Simulation summary

At the r2SCAN+rVV10 level, the reaction C3H9OSi* + H2O → C3H10OSi + OH* at a full inhibitor layer of chlorotrimethylsilane (bound by SiMe3Cl + H* → SiC3H9* + HCl; 2.5 per nm²) on amorphous HfO₂ surface bearing 6.7 OH groups per nm² (lateral cell area: 1.19 nm²) (remark: one patch of a glass that a learned potential made) shows a q_Bader of the reacting Hf atom at the transition state of 2.76 e and a q_Bader of the reacting H atom at the transition state of 0.64 e.